r2SCAN run on orthorhombic Nb2FeCo3Sb3 in Imm2, no. 44 finished: crystallographic density D_x = 8.46 g cm⁻³, energy above the convex hull of competing phases = 93 meV per atom, E_coh per atom = 4.60 eV per atom
r2SCAN+rVV10 run on rhombohedral AgTaO3 in R-3c, no. 167 finished: crystallographic density D_x = 9.32 g cm⁻³, energy above the convex hull of competing phases = -7 meV per atom, E_coh per atom = 6.28 eV per atom; vs lab value: AgTaO3 (perovskite type): density 9.244 g/cm³ (X-ray cell volume)
r2SCAN run on cubic BiO2 finished: crystallographic density D_x = 9.89 g cm⁻³, energy above the convex hull of competing phases = 190 meV per atom, E_coh per atom = 3.57 eV per atom, D(E_F) = 0.68 per eV per atom
r2SCAN run on tetragonal CoRuSi2 in P4/mmm, no. 123 finished: crystallographic density D_x = 7.78 g cm⁻³, energy above the convex hull of competing phases = 112 meV per atom, E_coh per atom = 5.55 eV per atom, D(E_F) = 0.17 per eV per atom
PBEsol run on hexagonal InSn4 in P6/mmm, no. 191 finished: crystallographic density D_x = 7.36 g cm⁻³, energy above the convex hull of competing phases = 6 meV per atom, D(E_F) = 0.50 per eV per atom
r2SCAN run on Ge2Nb2N5 in P-3m1 finished: crystallographic density D_x = 6.25 g cm⁻³, energy above the convex hull of competing phases = 51 meV per atom, E_coh per atom = 5.61 eV per atom, D(E_F) = 0.15 per eV per atom
r2SCAN+rVV10 run on orthorhombic TcBr3 in Pmmn, no. 59 finished: crystallographic density D_x = 5.14 g cm⁻³, energy above the convex hull of competing phases = 31 meV per atom, E_coh per atom = 3.27 eV per atom
r2SCAN+rVV10 run on rhombohedral MgZr2SnSe6 in R3, no. 146 finished: crystallographic density D_x = 5.20 g cm⁻³, energy above the convex hull of competing phases = 83 meV per atom, E_coh per atom = 4.60 eV per atom
r2SCAN run on rhombohedral HfTiMoC3 in R-3m, no. 166 finished: crystallographic density D_x = 9.10 g cm⁻³, energy above the convex hull of competing phases = 101 meV per atom, E_coh per atom = 7.27 eV per atom, D(E_F) = 0.20 per eV per atom
r2SCAN run on LiTi2N3 in C2/m finished: crystallographic density D_x = 4.29 g cm⁻³, energy above the convex hull of competing phases = 18 meV per atom, E_coh per atom = 5.82 eV per atom, D(E_F) = 0.01 per eV per atom
r2SCAN run on tetragonal Au2SnSb in P4/mmm, no. 123 finished: crystallographic density D_x = 11.40 g cm⁻³, energy above the convex hull of competing phases = 30 meV per atom, E_coh per atom = 3.22 eV per atom, D(E_F) = 0.44 per eV per atom
r2SCAN run on monoclinic MnFeAs2 in C2/m, no. 12 finished: crystallographic density D_x = 6.69 g cm⁻³, energy above the convex hull of competing phases = 46 meV per atom, E_coh per atom = 3.64 eV per atom, D(E_F) = 0.62 per eV per atom